First-principles data

| formula | symmetry | case | lab value | method | remark | result |
|---|---|---|---|---|---|---|
| tetragonal CaCoNiGe2 | #119 | -2% (001) biaxial strain | - | r²SCAN | - | near-Fermi-level density of states (DOS, window half-width ≈ 0.2 eV) 0.439 states/eV per atom; spin polarisation in the vicinity of the Fermi level 21.67 %; largest atomic spin magnetic moment 0.972 μ_B; energy difference ΔE with respect to the unstrained lattice 6.815 meV atom⁻¹; average in-plane normal stress (+ tensile, − compressive) -3.363 GPa |
| GeSiC | I-4m2 | - | - | LDA | - | near-Fermi-level density of states (DOS, window half-width ≈ 0.2 eV) 0.160 states/eV per atom |
| monoclinic LiFeBr2I2 | #5 | +0.75% (001) biaxial strain | - | HSE06 | - | maximum first-shell bond length around iodine 2.817 Å; ε_⊥ (normal to the (001) plane) -0.479 % |
| monoclinic Hf2TiSe4Te2 | #12 | - | - | HSE06+D3(BJ) | - | calculated electronic band gap 0.00 eV |
| trigonal Li2TiI6 | #162 | - | - | LDA | doubtful: it includes the strain energy of another functional's geometry | E_form -1.30 eV per atom |
| monoclinic Cd2Zn3SeSTe3 | #8 | Cm atomic arrangement with 56% mixed pairs | - | PBEsol | - | total energy with respect to the Cm configuration with 67% unlike-atom pairs 0.403 meV atom⁻¹ |
| tetragonal Fe2C | #140 | pressure: 8 GPa | Fe2C (ε) at ambient pressure: saturation moment per atom = 1.15 μB | PBEsol | - | net magnetization 1.00 μB/atom |
| ScWRu | Imma | on the lattice of ScWFe | - | r²SCAN | - | near-Fermi-level density of states (DOS, window half-width ≈ 0.2 eV) 0.699 states/eV per atom |
| monoclinic Pb3Be3S2Se4 | #8 | uniaxially strained by +1.5% along [010], zero transverse strain | - | GLLB-SC | - | harmonic mean of the directional hole effective masses 0.697 m0 |
| orthorhombic TaZr2Ru4Ge2Si2 | #71 | - | - | HSE06 | - | E_form -0.75 eV per atom |
| V2NbGa2 | P4/mbm | -1.6% uniaxial strain along [110] | - | HSE06 | - | volume 14.7 Å3/atom |
| trigonal AgAuCu3In | #156 | - | - | HSEsol | - | volume 14.7 Å3/atom |